When yttrium rhodium aluminum germanide (YRhAl4Ge2) [R-3m] is calculated with DFT (PBEsol), the density of states within about 0.4 eV of the Fermi level is 0.274 states/eV per atom.